Task: estimate the RPBE result for a (100) slab of titanium carbide Ti2C [Fd-3m, no. 227].
Answer: DFT-RPBE adsorption energy E_ads of H -0.88 eV

Q: What does DFT-r2SCAN give for a (100) slab of TiTa6W5 intermetallic [Immm, no. 71]?
A: The work function is 4.8 eV.

Q: What does HSE06, as a correction to r²SCAN+rVV10 give for the (001) surface of Ca3TeO6 [P21/c] (remark: from the mean of two faces 1.0 eV apart; about 1.6 eV less on a face of like energy)?
A: The HSE06 ionization potential of the most stable surface is 6.57 eV and the HSE06 electron affinity is 0.78 eV.

Task: estimate the DFT-r2SCAN result for Sc3SiTe2(01-12) [P-3m1, no. 164].
Answer: adsorption energy of the undissociated NH3 molecule with the r²SCAN meta-GGA -1.11 eV

Task: estimate the RPA, on RPBE's structures result for a (100) slab of Nb6IrGa intermetallic [Pm-3, no. 200].
Answer: RPA adsorption energy of CO -2.04 eV

Task: estimate the r²SCAN+U+rVV10 result for the magnesium nickel oxide MgNi2O4 [I41/amd, no. 141].
Answer: maximum local magnetic moment 0.97 μ_B, volume magnetization μ0M 0.34 T and FM stabilisation energy against the most favourable competing order 4 meV per magnetic atom

Task: estimate the DFT-r2SCAN result for KAsSe2 [Cc].
Answer: bulk elastic modulus 12 GPa

Q: What does DFT-r2SCAN give for V_N^0 in iron indium nitride Fe7InN2 [Fm-3m, no. 225] (μ_N at the N-rich limit)?
A: The energy of formation is 0.9 eV.

Q: What does DFT-r2SCAN give for a (0001) slab of scandium indium oxide Sc2In4O9 [P-3c1, no. 165]?
A: The γ_surf is 1.4 J m-2.

Task: estimate the the study of a defect in DD-RSH-CAM (with r²SCAN's lattice and size correction) result for interstitial F in Al4SnO7 [Pmn21].
Answer: DD-RSH-CAM donor ionization energy 3.68 eV, defect acceptor ionization energy EA − EV from DD-RSH-CAM 2.55 eV and deepest defect level from the nearest band edge (DD-RSH-CAM) 2.55 eV

Task: estimate the HSE06+D3 result for chalcopyrite CuGaTe2.
Answer: ΔEf -0.3 eV/atom
Experiment gives CuGaTe2 (I-42d) a formation enthalpy of -168.2 kJ/mol.

Q: What does DFT-r2SCAN give for Pd2Au7 [P-31m]?
A: The ΔEf is -0.1 eV/atom.

Task: estimate the DFT-r2SCAN result for interstitial B in ZrGe2 [Cmcm].
Answer: binding energy of a single interstitial B atom -2.41 eV, volume occupied by a single inserted B atom 13.1 Å3 and M_tot(host cell + one B atom) − M_tot(host cell) 0.00 μ_B

Q: What does an optimally tuned hybrid (PBE-based) give for MgB9N [R-3m]?
A: The calculated lowest direct band gap minus fundamental band gap from the optimally tuned hybrid is 0.06 eV, the tuned short-range exact-exchange admixture is 22.9 % and the spread of the Wannier function used for tuning is 2.94 Å².

Q: What does DFT-PBEsol give for MgCu2-type ZrW2?
A: The ΔEf is -0.1 eV/atom.

Q: What does DFT-r2SCAN give for a (31-1) slab of erbium molybdenum carbide Er2Mo2C3 [C2/m, no. 12]?
A: The γ_surf is 1.7 J m-2.